Relaxed structures from a DFT study of the gas-phase ligand exchange SnH3Cl + AlH3 → SnH4 + AlH2Cl

They can include metastable forms and fragments. Learned potentials proposed many of the starting structures.

The products' complex (1 Al, 1 Cl, 6 H and 1 Sn atoms, singlet), relaxed in ωB97X-D3(BJ):
9
pbc="F F F"
Sn 0.326 1.152 -0.882
Cl 0.497 -0.039 2.288
H -0.049 1.412 -2.521
H 1.904 0.593 -0.679
H -0.112 2.467 0.082
Al -0.42 -1.39 0.909
H 0.575 -2.334 0.125
H -1.946 -1.713 1.154
H -0.776 -0.148 -0.477

The reactants' complex (1 Al, 1 Cl, 6 H and 1 Sn atoms, singlet), relaxed in ωB97X-D3(BJ):
9
pbc="F F F"
Sn -0.651 -0.872 1.233
Cl -0.638 1.425 0.542
H -1.315 -0.664 2.788
H -1.705 -1.673 0.19
H 0.964 -1.353 1.281
Al 0.744 0.869 -1.384
H 0.333 -0.684 -1.293
H 0.076 1.737 -2.533
H 2.192 1.214 -0.825
